Calculated properties

Task: estimate the r2SCAN ΔSCF on r2SCAN+rVV10 geometries result for a C atom (in C10H14IrO4; bonded to O and 2 C; one of 4 alike) of the adsorbed product of the step O-H* + Ir(acac)3 → O-Ir(acac)2* + Hacac on hydroxylated m-HfO2(-111) slab with 2.3 singly coordinated and 2.3 bridge-bonded OH groups per nm² of surface (coverage 0.76 per nm²) (remark: not checked against measurements; the product may have lower forms).
Answer: initial-state part of the C 1s shift (relative to C bonded to O and 2 C in gaseous Ir(acac)3) 0.98 eV

Q: What does ωB97M-V/SMD//B3LYP-D4 with no outer waters give for aqueous [In(C10H13N2O8)(H2O)] (capped trigonal prismatic, singlet, ligand bound by 2 amine N and 4 carboxyl O, protonated at carboxyl O; ligand, in any protonation state: ethylenediaminetetraacetate)?
A: The min. WBI, In–O(ligand carboxyl) is 0.21, the largest Wiberg bond index between In and a carboxyl O of the ligand is 0.38, the lowest In–N(amino) Wiberg bond order is 0.26, the maximum Wiberg bond index between In and ligand amine N is 0.27 and the indium–water Wiberg bond order (WBO) is 0.28.

Task: estimate the DFT (r2SCAN) result for a Zn atom (bonded to 3 O; to 4 O without the defect; 3.60 Å from the defect) at an O vacancy (charge +2; the missing O was bonded to 5 Zn; nearest metals Zn at 2.3 Å, Zn at 2.3 Å, Zn at 2.4 Å, Zn at 2.6 Å and Zn at 2.7 Å) in Ga-Zn-O in the amorphous phase (Ga:Zn at. ratio 1:5) (remark: not checked against measurements; a learned potential made the glass; includes a lasting rearrangement of the glass; without the cell's charged background, about 0.2 eV higher per unit of positive charge; with the core hole its sign may differ).
Answer: Zn 1s XPS binding energy shift (initial-state approximation) referenced to the mean of all Zn sites in the defect-free film 0.54 eV and initial-state ΔBE(Zn 1s) vs. the same atom without the defect 0.68 eV

Q: What does hybrid DFT (HSE06) give for a pair made of substitutional germanium on the gallium site and substitutional calcium on the gallium site in β-Ga2O3 (C2/m, no. 12) (charge +1, spin 1/2, on the Ga site with 4 O at a mean 1.84 Å and the Ga site with 6 O at a mean 2.00 Å, about C1 symmetry, nucleus: Ca with 6 O at 2.18 to 2.31 Å, part of the defect, 2.31 Å from the atom with the most spin)?
A: The quadrupole coupling constant e²qQ/h of ⁴³Ca is -3.44 MHz, the asymmetry of the EFG tensor is 0.31, the atomic spin population (Voronoi partitioning) is -0.001 electrons, the PAW-sphere s spin population of the atom is -0.001 electrons and the d-orbital spin population in the atom's PAW sphere is -0.001 electrons.

Q: What does LAK on r2SCAN geometries give for an O atom (bonded to 2 In and 2 Ga; 2.72 Å from the defect) at an O vacancy holding two H (charge +2; as one H on metal and a hydroxyl; the missing O was bonded to 3 Ga; nearest metals Ga at 1.9 Å, Ga at 2.0 Å, Ga at 2.4 Å, In at 3.3 Å and Ga at 3.3 Å) in In-Ga-O in the amorphous phase (In:Ga at. ratio 1:1) (remark: such values missed their lab check; a learned potential made the glass)?
A: The electric quadrupole coupling constant C_Q of the O-17 nucleus is 3.61 MHz.

Q: What does r2SCAN ΔSCF on r2SCAN+rVV10 geometries give for a Cl atom (bonded to Nb; one of 2 alike) of intact adsorbed NbCl5 on Ru(0001)-(2×2) with 0.25 ML of O in hcp sites (coverage 0.99 per nm²) (remark: not checked against measurements)?
A: The ΔEB(Cl 2p3/2) + Φ(adsorbate-free surface), relative to the average over 5 Cl bonded to Nb in gaseous NbCl5 is -3.08 eV, the initial-state part of the Cl 2p3/2 shift (relative to Cl bonded to Nb in gaseous NbCl5, a mean over 5 such atoms, after adding the adsorbate-free surface's work function) is -0.97 eV and the final-state (screening) part of the Cl 2p3/2 shift (relative to Cl bonded to Nb in gaseous NbCl5, a mean over 5 such atoms, after adding the adsorbate-free surface's work function) is -2.11 eV.

Task: estimate the rev-vdW-DF2 result for a single Ir_Si substitution 5.4 Å below the Si-terminated (021) surface of C49-TiSi2 (axes a < c < b) (remark: the real surface would probably be partly covered by its own adatoms).
Answer: z(Ir) − z(top atoms of clean surface) -5.54 Å, off-site displacement of Ir 0.36 Å, d_min(Ir–Si) 2.44 Å, d_min(Ir–Ti) 2.63 Å, Bader charge of the iridium atom -1.47 e and maximum relaxation distance of any host atom 0.24 Å

Q: What does hybrid DFT (HSE06) give for a missing Si atom near the SiO2/4H-SiC(1-100) interface (3.8 Å into the 4H-SiC from interface 2, at a site bonded to 4 C) (remark: one site in one model; the defect moves or rebonds away from this site; this method missed its lab check; includes rebonding)?
A: The configuration-coordinate difference ΔQ between the 0 and -2 charge states is 10.0 amu^½ Å.

Task: estimate the r2SCAN-D4/SMD//B3LYP-D4 result for the aqueous cleavage of the Sn-O bond of Sn(OH)3-OZn(OH)(H2O)2 (a cluster model of an oxide of In, Ga, Zn or Sn, such as IGZO or ITO) by acid hydrolysis with H3O⁺ (3 further explicit waters, etchant at 1 mol/L, hydrolysis) (remark: this method missed its lab check; the metal has fewer neighbors than in many solids, so may react far more easily than its film; the metal may hold too few waters; ωB97M-V's barriers on metals are below measured ones; forms with a further bridge, which can be much lower, were left out).
Answer: ΔG‡(25 °C, largest rise from reactants or any earlier minimum) 42.5 kJ mol⁻¹ and log10(k_Eyring/s⁻¹) per bond at 25 °C with 1 mol/L etchant 5.3

Q: What does hybrid DFT (HSE06) give for missing O atom with 2 F atoms added, near the boundary of amorphous ZrO2 on amorphous SiO2 (0.3 Å into the amorphous ZrO2 from interface 1) (remark: one site in one model; not checked against measurements)?
A: The energy gained by binding 2 separate interstitial F atoms from 4.9 Å into a-SiO2 (positive if bound), EF at the bottom of the a-ZrO2 conduction band is 1.98 eV.

Task: estimate the DFT (r2SCAN) result for substitutional In on the Cu site in amorphous Cu50Ta50 (mean over sites) (remark: this method missed its lab check; a learned potential made the glass; only 1 site gave a value; sites were chosen for an easy hop of the host's atom).
Answer: ΔEa vs Cu self-diffusion, vacancy hop (barrier difference − binding) -0.19 eV

Task: estimate the rev-vdW-DF2 result for the band of the bend of CH bonded to two C and Hf (the 6th highest in wavenumber of 6 such; 3 modes per cell) at the reacting site before the step O-H* + (O)2Hf(C5H5)(NMe2)* → (O)3Hf(C5H5)* + HNMe2 (earlier: HfCp(NMe2)3 binds at O-H and loses NMe2 as HNMe2, then the grafted group loses NMe2 as HNMe2 to another O-H) on amorphous SiO2 surface carrying 4.1 × 10¹⁴ OH/cm² (1.5 nm² cell) (remark: such values missed their lab check in r2SCAN+rVV10; one small patch, and a learned potential made the glass).
Answer: intensity-weighted harmonic frequency ΣI_iω_i/ΣI_i 797 cm⁻¹

Task: estimate the r2SCAN+rVV10 result for a free-standing (001) slab of polar orthorhombic (Pca21) Hf0.5Zr0.5O2 with 6 cation layers (polar axis c, Hf and Zr in alternate planes, 1×2 cell, with 2 × (OH⁻ added on the positive face and H⁺ added on the negative face), doped with 1 N for O and 1 F for O per 53 Å² cell, dopants in the outermost cation layer at the polarization's positive face) (remark: not checked against measurements; includes a lasting rearrangement of the host).
Answer: shortest F–N distance 3.03 Å and mean per-bond change in bond vector at large distances from the dopants 0.00 Å

Task: estimate the ωB97M-V/SMD//B3LYP-D4 result for NH4⁺-assisted cleavage by F⁻ of the Si–Ge bond in a SiH3-GeH3 cluster representing SiGe in water (3 further explicit waters, etchant at 1 mol/L, its parts already together, associative path) (remark: this method missed its lab check).
Answer: electronic energy ΔE of the prereaction complex referenced to the free reactants -22.4 kJ mol⁻¹, electronic energy of TS1 (Si–F bond formation) relative to the isolated reactants 11.4 kJ mol⁻¹, ΔEel (separated reactants → INT1 adduct) -10.2 kJ mol⁻¹, INT2 electronic energy relative to infinitely separated reactants (bond broken, new substituent on the central atom) 10.2 kJ mol⁻¹, ΔE_elec of I3 relative to the reactant asymptote, bond broken and new group on the central atom 8.6 kJ mol⁻¹ and ΔE_elec(separated reactants → TS4, H transfer) 29.2 kJ mol⁻¹

Task: estimate the LAK on r2SCAN geometries result for an In atom (bonded to 5 O; to 6 O without the defect; 2.41 Å from the defect) at an O vacancy holding one H (charge +1; as H on metal; the missing O was bonded to 3 In and 1 Ga; nearest metals Ga at 2.0 Å, In at 2.1 Å, In at 2.2 Å, In at 2.4 Å and In at 3.6 Å) in amorphous In-Ga oxide (In:Ga = 3:1) (remark: such values missed their lab check, which had only other elements; a learned potential made the glass).
Answer: quadrupole coupling constant C_Q of ¹¹⁵In -121 MHz

Task: estimate the HSE06 on r2SCAN geometries result for an O atom (bonded to 3 In and 1 Zn; 2.89 Å from the defect) at an O vacancy with one H 2.7 Å away (charge -1; as H on metal; the missing O was bonded to 1 Ga and 2 Zn; the metals nearest to the vacant site are Ga at 1.4 Å, Zn at 1.8 Å, Ga at 2.9 Å, Zn at 3.4 Å and Ga at 3.7 Å) in low-density a-InGaZnO4 model with ρ = 5.53 g·cm⁻³ (remark: such values missed their lab check; a learned potential made the glass; metals trap two of the electrons, and in HSE06 such forms are almost never as stable as charge +1).
Answer: electric quadrupole coupling constant C_Q of the O-17 nucleus -2.50 MHz

Task: estimate the transition-state theory on r2SCAN+rVV10 result for the ligand transfer F* + SiCl4 → Cl* + SiFCl3, which hands Cl to a top Al atom (originally bonded to 3 O and 3 F; already with 2 Cl in place of as many F) on fluorinated α-Al2O3(0001), with 15.3 F per nm² (1.37 nm² cell) (remark: this method missed its lab check on barriers; a higher saddle may lie on the way; a lower path may exist; a surface atom is also pulled from its site).
Answer: log10 of the pseudo-first-order rate constant in s⁻¹ per free site, from the gas at 1 Torr and 150 °C -26.6, log10 of the pseudo-first-order rate constant in s⁻¹ per free site, from the gas at 1 Torr and 250 °C -20.9, log10 of the pseudo-first-order rate constant in s⁻¹ per free site, from the gas at 1 Torr and 350 °C -17.0, log10 of the surface reaction rate constant in s⁻¹ at 150 °C, from the adsorbed state -19.2, log10 of the surface reaction rate constant in s⁻¹ at 250 °C, from the adsorbed state -12.9 and log10 of the surface reaction rate constant in s⁻¹ at 350 °C, from the adsorbed state -8.6

Q: What does DFT (r2SCAN) give for an ordered alloy with Ni on 1 of 16 Mo sites in Mo (Im-3m) (neutral Mo15Ni cell of symmetry Pm-3m, in tension along [100], other stresses relaxed)?
A: The stored elastic energy at 1% elongation is 1.6 meV per atom, the stored elastic energy at 2.5% elongation is 10.0 meV per atom, the stored elastic energy at 5% elongation is 37.7 meV per atom, the stored elastic energy at 7.5% elongation is 79.2 meV per atom, the stored elastic energy at 10% elongation is 130.8 meV per atom and the stored elastic energy at 11.2% elongation is 158.9 meV per atom.

Task: estimate the hybrid DFT (HSE06) result for a pair made of substitutional molybdenum on the indium site and substitutional gallium on the indium site in bixbyite In2O3 (Ia-3, no. 206) (charge +2, spin 1/2, on the In site with 6 O at a mean 2.19 Å and the In site with 6 O at a mean 2.19 Å, about C1 symmetry).
Answer: spin population summed over all Ga atoms 0.00 electrons, spin population summed over all In atoms 0.03 electrons, spin population summed over all Mo atoms 0.82 electrons and spin population summed over all O atoms 0.15 electrons

Q: What does optB86b-vdW on r2SCAN geometries give for Ca migration by the vacancy mechanism in RuAl (Pm-3m) (on Al's site, paired with a vacancy of Al) (remark: not checked against measurements; an upper bound; activation energies built on it missed their lab check)?
A: The 3D migration barrier is 3.46 eV and the highest transition-state energy among the impurity hops, referenced to the ground-state impurity–vacancy complex is 2.38 eV.

Task: estimate the DFT (r2SCAN) result for an O atom (bonded to 1 In and 2 Ga; 3.39 Å from the defect) at interstitial H (charge +1; as a hydroxyl; nearest metals Ga at 2.4 Å, Ga at 2.6 Å, In at 2.7 Å, Ga at 2.8 Å and Ga at 3.0 Å) in amorphous multicomponent oxide with In, Ga and Zn cations in a mole ratio of 2:3:1 (remark: such values missed their lab check; a learned potential made the glass).
Answer: electric quadrupole coupling constant C_Q of the O-17 nucleus 5.25 MHz and asymmetry ηQ of the quadrupole coupling tensor 0.04

Q: What does r2SCAN with HSE06 band edges give for Pd on B's site in cubic BAs (F-43m) (remark: unreliable, as a larger cell changes the relaxation energy greatly)?
A: The relaxation energy for electron capture in charge state +1 is 0.14 eV and the average phonon energy ⟨ħω⟩ for electron trapping at a defect of charge +1 is 46 meV.

Task: estimate the RPBE ΔSCF on r2SCAN+rVV10 geometries result for a surface W atom (bonded to 10 W, and to O of the adsorbate; level with the adsorbate-free surface's top heavy atom; one of 2 alike) beside the adsorbed product of the step OH* → O* + H* (earlier: OH is adsorbed alone) on bare W(110) surface (coverage 0.88 per nm²) (remark: its lab check passed, but had no case like this; the product may have lower forms).
Answer: W 4f7/2 core-level binding energy (CLBE, Fermi-level reference, aligned to one measured peak) 31.31 eV and W 4f7/2 chemical shift referenced to the substrate's own W 4f7/2 line -0.09 eV

Task: estimate the DFT (r2SCAN) result for Au on Al's site in wurtzite AlN (P63mc) (net spin 1 μB at charge -1 and 0 μB at charge -2) (remark: such values missed their lab check).
Answer: PL FWHM (0 K, electron capture, initial charge -1) 0.42 eV

Q: What does rev-vdW-DF2 with spin-orbit coupling give for a parallel bilayer of CdI2-type ZnCl2 in AbC AbC stacking (sites lettered from the bottom, anions in capitals) (remark: not checked against measurements)?
A: The vacuum-aligned VBM at Γ (upper-side vacuum) is -7.918 eV, the projected weight of the highest-energy valence band state on layer 1 from the bottom is 50 %, the projected weight of the highest-energy valence band state on layer 2 from the bottom is 50 %, the EC(Γ) − E_vac,top is -3.682 eV, the layer 1 contribution to the CBM (layers counted from the bottom) is 50 % and the layer 2 contribution to the CBM (layers counted from the bottom) is 50 %.

Q: What does ωB97X-D3(BJ) give for the reactant complex of the gas-phase protolysis Hf(OH)3F + H2O → Hf(OH)4 + HF (singlet)?
A: The H–F distance (bond formed in the reaction) is 3.54 Å and the Mayer bond order (MBO) of the H–F bond created during the reaction is 0.00.

Q: What does transition-state theory on rev-vdW-DF2//r2SCAN+rVV10 give for the reaction Ge-H* + ZrCp(NMe2)3 → Ge-Zr(C5H5)(NMe2)2* + HNMe2 (ligand exchange on a hydrogen-ended surface) on Ge(100)-(2×1) with H-Ge-Ge-H surface dimers (1.28 nm² cell) (remark: not checked against measurements; a lower path may exist)?
A: The log10 of the surface reaction rate constant in s⁻¹, starting from the adsorbed state, at 100 °C is 10.7, the log10 of the surface reaction rate constant in s⁻¹, starting from the adsorbed state, at 200 °C is 11.1, the log10 of the surface reaction rate constant in s⁻¹, starting from the adsorbed state, at 300 °C is 11.4 and the log10 of the surface reaction rate constant in s⁻¹, starting from the adsorbed state, at 400 °C is 11.6.

Q: What does RPBE + harmonic transition-state theory on rescaled r2SCAN geometries and vibrations give for Cl migration by the interstitial mechanism in NbN (P-6m2) (at rest Cl takes a site of N and pushes that atom out, in the fastest direction, along [001]) (remark: not checked against measurements; the small cell strains the interstitial, raising its energy; the small cell strains the saddle, raising its energy; a lower path may have been missed; most of the impurity would be trapped at vacancies, so a measured diffusivity would be lower; reaching this path from the most stable site may cost more)?
A: The common logarithm of the diffusion constant in m² s⁻¹ at 100 °C is -51.3, the common logarithm of the diffusion constant in m² s⁻¹ at 400 °C is -31.4, the common logarithm of the diffusion constant in m² s⁻¹ at 800 °C is -22.2, the Arrhenius activation energy Ea of diffusion at 400 °C is 3.30 eV and the base-10 logarithm of the Arrhenius prefactor for diffusion in m²/s at 400 °C is -6.7.

Q: What does LAK on r2SCAN geometries give for a Ga atom (bonded to 4 O at 1.82 to 1.89 Å) (the highest in coupling of 4 such) in In-Ga-O in the amorphous phase (In:Ga at. ratio 1:5) (defect-free, quenched sample 4) (remark: such values missed their lab check; a learned potential made the glass)?
A: The ⁷¹Ga NMR quadrupolar coupling parameter C_Q is 16.9 MHz.

Q: What does r2SCAN molecular dynamics give for the recoil ejection of H from the surface of Si0.5Ge0.5(100)-(2×1), with one H on each dimer atom, then modified (added HCl: 4.9 per nm²) (kick along the outward normal to the H atom, which has 1 H-Ge bond to the surface and lies 1.98 Å below the highest atom, 1.22 nm² cell at 0 K) (remark: not checked against measurements)?
A: The Eth for recoil ejection is 3.35 eV and the ratio of the recoil energy threshold to the removal energy with atoms held fixed is 1.03.

Q: What does r2SCAN+rVV10 give for substitutional ruthenium on the magnesium site in tetragonal MgSe2Zn (P-4m2, no. 115) (an ordered alloy)?
A: The shortest Ru–Se bond length, q = -1 is 2.55 Å and the off-center displacement of Ru (charge state -1) is 0.01 Å.

Q: What does LAK on r2SCAN geometries give for a Zn atom (bonded to 4 O at 1.84 to 2.05 Å) in amorphous multicomponent oxide with In, Ga and Zn cations in a mole ratio of 5:1:3 (defect-free, quenched sample 6) (remark: such values missed their lab check; a learned potential made the glass)?
A: The electric quadrupole interaction constant C_Q(⁶⁷Zn) is -26.5 MHz.